Calculated properties

compound; symmetry; method; elastic constant C44 [GPa]; Poisson's ratio (Hill average); longitudinal speed of sound in a polycrystal [km/s]; transverse speed of sound in a polycrystal [km/s]; elastic Debye temperature [K]
Na2TaNbO6; R-3; MACE-MPA-0 (machine-learned potential); 24.09; 0.327; 6.020; 3.052; 441.1
HgZn4S3Se2; R3m; MACE-MPA-0 (machine-learned potential); 19.70; 0.319; 4.129; 2.127; 250.1